Simulation summary

Crystal	Case	Theory	Remark	Result
otherwise uncovered (110) surface of InAs	reaction Ga(CH3)2* → GaCH3* + CH3(g) (desorption of a radical) at a surface As atom, in-plane supercell area 1.57 nm²	r2SCAN+rVV10	-	Ga–C bond distance prior to dissociation 1.96 angstrom
reaction Ti(CH3NCH2)(N(CH3)2)Cl2* → Ti(N(CH3)2)Cl2* + CH3NCH2* on Si/Ti-terminated Ti5Si3(0001)	-	RPBE//rev-vdW-DF2	this method puts whole depositions too far uphill; the program warned about an electronic state	reaction energy with each species adsorbed separately -0.96 eV
AlN(10-10) with one OH on each top Al and one H on each top N, after adsorption of 6.5 HCl per nm²	removal of one surface atom as NH3(g), 0.93 nm² slab cell	RPBE//r2SCAN+rVV10	not checked against measurements; a rebuilt layer, which a real surface needn't reach; an upper bound; the starting surface has a lower form	lowest-energy removal cost among the sites examined, any ligands taken off the surface 0.36 eV
gaseous Co(CO)(NO)(PF3)	name: carbonyl(nitrosyl)(trifluorophosphine)cobalt	binary-encounter-Bethe (BEB) theory on G0W0 levels//ωB97X-D3(BJ)	not checked against measurements; spin-contaminated	σ_max (total electron-impact ionization) 16.1 Å²; electron energy at which the ionization cross section peaks 106 eV